Simulation summary

| Compound | Space group | Case | Functional | Mean atomic volume [Å^3/atom] |
|---|---|---|---|---|
| Co6Fe3Al2In | Immm | uniaxial strain ε = -2.25% along [100] | SevenNet-0 (machine-learned potential) | 12.1 |
| As4Te3S3 | Cm | under biaxial strain of -1.2% in the (001) plane | rev-vdW-DF2 | 24.7 |